Crystal	System	Method	Remark	net number of Mo atoms deposited per unit area per cycle at 100 °C [atoms/nm²]	net number of Mo atoms deposited per unit area per cycle at 200 °C [atoms/nm²]	net number of Mo atoms deposited per unit area per cycle at 300 °C [atoms/nm²]	net number of Mo atoms deposited per unit area per cycle at 400 °C [atoms/nm²]
thermal ALD cycle Mo(PF3)6 / purge / H2O / purge for Mo on Mo(110)	doses: 10 Pa for 2 s then 100 Pa for 10 s, with 5 s purges	a mean-field microkinetic model on rev-vdW-DF2 (worse than guessing on published processes)	this model missed its lab check; saturation is unsure, as dense layers rebuild the surface; no growth of Mo, with solid MoO2 favoured; that may be false, as this functional puts deposition too far uphill	0.00	0.00	0.00	0.00